A Si atom (in C3H9OSi; bonded to O and 3 C) of reacted SiMe3(OH) (split into C3H9OSi (on Hf) and H (on O)) on pristine (-111) facet of m-HfO2 (coverage = 0.76/nm2) was studied in PBEsol ΔSCF on r2SCAN+rVV10 geometries (remark: not checked against measurements; other products may be lower), where its core-level Si 2p3/2 binding-energy shift (relative to Si bonded to O and 3 C in gaseous SiMe3(OH)) equals -1.05 eV. A Si atom (in Cl5Si2; bonded to 2 Cl and Si, and to O of the surface) of the adsorbed product of the step O-H* + Si2Cl6 → O-Si(SiCl3)Cl2* + HCl (SiCl3 = trichlorosilyl) on hydroxylated rutile SnO2(110) with 4.7 terminal and 4.7 bridging OH per nm² (coverage = 0.78/nm2) was studied in HSE06 ΔSCF on r2SCAN+rVV10 geometries (remark: not checked against measurements; the product may have lower forms), where its ΔBE(Si 2p3/2) vs. Si bonded to 3 Cl and Si in Si2Cl6(g) equals -1.73 eV. A Si atom (bonded to 2 H and N, and to N of the surface) of intact adsorbed trisilylamine on clean (100) facet of the cubic polymorph of TaN (distorted structure) (coverage = 0.65/nm2) was studied in r2SCAN ΔSCF on r2SCAN+rVV10 geometries (remark: not checked against measurements; the thin slab distorts; the surface is metastable, as it has a lower form; the slab is probably too thin, so it may be 0.4 eV off; at best metastable, as a reacted form is lower; a bond of the surface opens), where its Si 2p3/2 CLS (reference: Si bonded to 3 H and N in SiH3(NSi2H6) gas, WF of the adsorbate-free surface added) equals -2.29 eV, its initial-state part of the Si 2p3/2 shift (relative to Si bonded to 3 H and N in gaseous SiH3(NSi2H6), after adding the adsorbate-free surface's work function) equals 0.32 eV and its final-state (screening) part of the Si 2p3/2 shift (relative to Si bonded to 3 H and N in gaseous SiH3(NSi2H6), after adding the adsorbate-free surface's work function) equals -2.61 eV. Within r2SCAN ΔSCF on r2SCAN+rVV10 geometries, a Si atom (bonded to 2 H and 2 I, and to 2 O of the surface) of intact adsorbed SiH2I2 on surface-hydroxylated m-ZrO2(-111) (4.5 OH_br/nm²) (coverage = 0.75/nm2) (remark: not checked against measurements; at best metastable, as a reacted form is lower; a bond of the surface opens) is found to have a Si 2p3/2 binding energy shift with respect to Si bound to 2 H and 2 I atoms in gaseous SiH2I2 of -2.05 eV, a ΔEB(Si 2p3/2), initial-state part (vs. Si bound to 2 H and 2 I in gas-phase SiH2I2) of -0.78 eV and a Si 2p3/2 binding energy shift due to final-state effects (reference: Si attached to 2 H and 2 I in an isolated SiH2I2 molecule) of -1.27 eV.